DFT results

r²SCAN+SOC predicts that La substituting for Ba in BaPt2Zn2 [I4/mmm] (1 in 5) has a substitution energy of -0.90 eV. r²SCAN+SOC predicts that the (10-10) surface of AgAl5 [P-3m1, #164] (12.4 Å thick layer) has a density of states within about 0.2 eV of the Fermi energy of 0.356 states/eV per atom. DFT (r2SCAN) predicts that the (010) surface of SnBiSe3 [P2_1/m, #11] (6.0 Å thick layer) has a nearest-neighbor distance averaged over all atoms of 2.666 Å, a film thickness t from the outermost nuclear positions of 4.560 Å and a minimum distance between any two atoms of 2.637 Å. DFT (PBEsol) gives a 2D sheet of ZrTe [P4/nmm, #129] (3 ML) a calculated band-gap energy of 0.00 eV. DFT-LDA gives ordered Sr0.5Ca0.5Te2 [P4/nbm, #125] (remark: doubtful: the gap is so narrow that the bands may be crossed or inverted) a calculated band-gap energy of 0.07 eV. r²SCAN+rVV10 gives Nb9Pd26Ge [I4/mmm, #139] a density of states within about 0.4 eV of the Fermi energy of 0.466 states/eV per atom. r²SCAN+SOC gives the (110) surface of YRhGe [Pnma, #62] (5.4 Å thick layer) a density of states within about 0.2 eV of the Fermi energy of 0.581 states/eV per atom. DFT (r2SCAN) gives a neutral Ti-on-Pd antisite in TiPdTe4 [P-3m1] (24-atom cell) a density of states within about 0.4 eV of the Fermi energy of 0.579 states/eV per atom. GAM gives Mg6SSe5 [C2/m, #12] a total (electronic + ionic) dielectric constant of 35.6. DFT (PBEsol) predicts that a neutral Hg vacancy in a sheet of HgSe (32-atom cell) has an electron affinity of 4.11 eV. r²SCAN+rVV10 gives the (110) surface of MnAuAg [I4mm, #107] (11.8 Å thick layer) a degree of spin polarisation around E_F of -22.37 % and a largest atomic spin magnetic moment of 4.425 Bohr magnetons. DFT-LDA predicts that MgZrRh [P4/nmm, #129] has a density of states within about 0.2 eV of the Fermi energy of 0.555 states/eV per atom. DFT (r2SCAN) predicts that rhodium at a substitutional site in fcc Au (sublattice concentration 1/27) (remark: doubtful) has a substitution energy of 0.28 eV. DFT-LDA predicts that Ca2Ag [Pnma, #62] (remark: doubtful: it includes the strain energy of another functional's geometry) has an E_f of -0.19 eV/atom. hybrid DFT (HSE06) gives the (100) surface of ordered Rb0.5Li0.5Cl [P4/nmm, #129] (11.8 Å thick layer) a calculated band-gap energy of 6.08 eV. DFT (r2SCAN) gives BaCuAgO2 [C2/c, #15] a hole eff. mass (directional harmonic avg.) of 0.955 m_0, a median optical transition energy of 5.449 eV and a formation energy referenced to the I41/amd phases of BaCu2O2 and BaAg2O2 of -10.36 meV atom⁻¹.